Within transition-state theory on rev-vdW-DF2//r²SCAN+rVV10, bis(ethylcyclopentadienyl)ruthenium adsorbed on a full inhibitor layer of bis(dimethylamino)dimethylsilane (bound by SiMe2(NMe2)2 → SiC4H12N* + C2H6N*; 1.3 per nm²), less one molecule per cell, on bare tungsten(110) (1.48 nm² cell) (remark: not checked against measurements; with estimated vibrations) is found to have an Arrhenius activation energy of molecular desorption at 250 °C of 3.08 eV, a log10 of the rate constant for non-dissociative desorption in s⁻¹ at 150 °C of -18.0, a log10 of the rate constant for non-dissociative desorption in s⁻¹ at 250 °C of -10.9 and a log10 of the rate constant for non-dissociative desorption in s⁻¹ at 350 °C of -6.2.
Si-site Ga in sinoite (disilicon dinitride oxide) was studied in DD-RSH-CAM (remark: a lower state may be missing; the host's gap may be too wide; this method missed its lab check), where its (+/0) level relative to the valence band maximum equals 1.09 eV, its donor ionization energy (+/0) equals 7.01 eV, its acceptor ionization energy (0/-) equals 1.86 eV, its (0/-) level's depth below the conduction band minimum equals 6.25 eV, its (-/3-) level relative to the valence band maximum equals 7.47 eV and its (-/3-) level's depth below the conduction band minimum equals 0.64 eV.
Within ωB97M-V//r²SCAN+rVV10, the reaction O-SiH2(NEt2)* + H2O → O-SiH2(OH)* + HNEt2 (co-reactant's ligand exchange; following O-H* + SiH2(NEt2)2 → O-SiH2(NEt2)* + HNEt2; the grafted Si is bonded to one O of the surface) on amorphous InGaZnO₄ with 6.9 OH/nm² (1.16 nm² cell) (remark: not checked against measurements; one patch of a glass that a learned potential made) is found to have an adsorption energy before reaction, E(adsorbed) − E(separated) of -0.78 eV, an energy of the separated products relative to the separated reactants of -0.27 eV, a ΔE_rxn from the separated reactants to the separated products, at the most favourable site found of -0.41 eV, an E(adsorbed products) − E(separated reactants), before desorption of -1.02 eV and a ΔE_des of the gaseous product of 0.75 eV.
Within DFT-r2SCAN, a free-standing 0.56 nm diameter [0001] nanowire of Pd2Si (space group P-62m) (6 atoms per repeat, as Pd4Si2, 300 K, current along the wire) (remark: not checked against measurements; partly reconstructed from the ideal cut) is found to have a ballistic conductance at E − E_F = -0.2 eV of 3.96 G₀, a ballistic conductance at E − E_F = -0.1 eV of 4.00 G₀, a ballistic conductance at E − E_F = +0.1 eV of 4.93 G₀ and a ballistic conductance at E − E_F = +0.2 eV of 4.99 G₀.
The recoil ejection of SiF2 from the surface of HF-modified H:Si(100)-(2×1) (1.7 added HF/nm², originally one H per dimer atom) (kick along the outward normal to the group SiF2 as a whole, which has 2 Si-Si bonds to the surface and whose Si lies 1.38 Å below the highest atom, 1.18 nm² cell at 0 K) was studied in r²SCAN molecular dynamics (remark: this method missed its lab check on differences between elements' cohesive energies; the threshold for a recoil of one of its atoms alone could be quite different), where its threshold recoil energy equals 5.71 eV and its threshold recoil energy as a multiple of the removal energy without relaxation equals 1.56.
Within ωB97M-V without VV10//ωB97X-D3(BJ), gaseous MoCp(CO)3 (name: tricarbonyl(cyclopentadienyl)molybdenum) is found to have a molecular dipole moment of 3.56 D.
Within optB88-vdW//rev-vdW-DF2, the (211) face of niobium trialuminide (space group I4/mmm) (outer planes as cut: Al/Nb/Al/Al at depths of 0.0/0.4/0.8/1.3 Å, axes: 3.8 × 3.8 × 8.6 Å) (remark: not checked against measurements) is found to have a surface energy (at mid-range chemical potentials) of 2.15 J/m².
Y on Si's site in alpha-Si3N4 (space group P31c) (on the 6c site with 4 N neighbours at a mean 1.74 Å) was studied in r²SCAN with HSE06 band edges (remark: less sure for a partly filled d or f shell; the host's gap may be too narrow; this method missed its lab check), where its acceptor ionization energy (0/-) equals 1.78 eV and its (0/-) level's depth below the conduction band minimum equals 4.35 eV.
a free-standing (100) film of 6 cation layers cut from monoclinic (P21/c) Hf0.5Zr0.5O2 (Hf and Zr in alternate planes, with 2 × (O replaced by 2 F) on each face per 27 Å² cell) was studied in HSE06 on r²SCAN+rVV10 geometries (remark: this method missed its lab check; the k-mesh can miss a band edge), where its mean bulk-based ionization potential (IP) of the top and bottom surfaces equals 8.36 eV.
The reaction MoCp2H2 → MoH(C5H5)2* + H* (MoCp2H2 = bis(cyclopentadienyl)dihydridomolybdenum) on hydroxylated m-ZrO₂(1̄11) with 4.5 bridging OH/nm² (1.33 nm² cell) was studied in rev-vdW-DF2//r²SCAN+rVV10 (remark: r2SCAN+rVV10 missed its lab check on barriers; includes a rearrangement of the surface), where its activation barrier from the adsorbed state equals 2.28 eV.
Ta₅Ge₃ (space group I4/mcm) (r2SCAN structure) was studied in r²SCAN with spin–orbit coupling, where its a-axis ρ₀λ figure of merit in the constant-mean-free-path approximation equals 52.4 ×10⁻¹⁶ Ω m², its (ρ₀λ)_c, constant mean free path equals 28.0 ×10⁻¹⁶ Ω m² and its ratio λ/⟨σ⟩ of mean free path to direction-averaged conductivity (constant λ) equals 40.6 ×10⁻¹⁶ Ω m².
a CH₂NCH surface species on tetragonal MoSi₂(110) with Mo and Si in the outermost layer was studied in optB88-vdW//rev-vdW-DF2 (remark: the same calculation in rev-vdW-DF2 missed its lab check), where its formation energy E_f with respect to gaseous CH₄, NH₃ and H₂ equals 2.06 eV.